| Formula | Space group | System | Functional | Remark | ΔE<sub>sub</sub> [eV] |
|---|---|---|---|---|---|
| Al<sub>7</sub>InP<sub>4</sub>As<sub>4</sub> | Pm | Te substitutional on P (TeP) (site 2 of 4), 1 in 16 | GGA-PBEsol | doubtful | 1.40 |
| InCu<sub>4</sub>Mg | F-43m | Al substitutional on In (AlIn), 1 in 4 | MACE-MPA-0 (machine-learned potential) | - | -0.05 |
| AgAl3As2Te2 | P-4m2 | Zn substituting for Ag, 1 in 4 | HSE | doubtful: it includes the strain energy of another functional's geometry | 0.88 |
| Mo<sub>4</sub>Se<sub>3</sub>Te<sub>5</sub> | Pm | S substitutional on Se (SSe) (site 1 of 3), 1 in 6 | vdW-DF-C09 | doubtful: it includes the strain energy of another functional's geometry | -0.61 |
| TiHfSe<sub>2</sub>Te<sub>2</sub> | P3m1 | Bi substitutional on Te (BiTe) (site 2 of 4), 1 in 12 | HSE06+D3(BJ) | doubtful: it includes the strain energy of another functional's geometry | 1.35 |
| Zn<sub>7</sub>Pt<sub>4</sub>Ca<sub>3</sub> | P-1 | Cd substitutional on Zn (CdZn) (next to 3 Pt and 5 Zn), 1 in 14 | vdW-DF2 | doubtful: it includes the strain energy of another functional's geometry | 0.32 |
| Ga2Al4AsSb5 | P3m1 | Si substituting for Al (site 2 of 4), 1 in 16 | vdW-DF3-opt1 | doubtful: it includes the strain energy of another functional's geometry | 1.32 |
| Cd2HgSeTe2 | C2 | P substituting for Te, 1 in 8 | DFT-LDA | doubtful: it includes the strain energy of another functional's geometry | 1.10 |